crystal	space group	functional	result
AlTeS3	P21/c, No. 14	r2SCAN+rVV10	elastic constant (C44) 15.7 GPa; elastic constant (C55) 14.8 GPa; elastic constant (C66) 10.5 GPa; elastic constant (C15) -2.0 GPa; elastic constant (C25) 8.5 GPa; elastic constant (C35) -6.0 GPa
MnRhVO6 (manganese rhodium vanadium oxide)	P-31c, No. 163	r2SCAN+U	largest spin moment within a sphere 2.60 μB; best other order less best altermagnet -3.7 meV per magnetic atom
C5H7CdCl2N3O3	P-1, No. 2	r2SCAN+rVV10	electron density of states mass 9.8 m_e; effective density of conduction states at 300 K 7.7e+20 per cm³; distance to the next conduction band 0.09 eV; hole mass 5.9 m_e; hole density of states mass 8.8 m_e; effective density of valence states at 300 K 6.6e+20 per cm³
La2Zn5In3	Ibam	DFT-r2SCAN	permittivity at 633 nm (ε1) -2.3; permittivity at 633 nm (ε2) 24